DFT results

## Pd₅InAs (space group P4/mmm, #123)
DFT-r2SCAN results
ΔEf: -0.53 eV per atom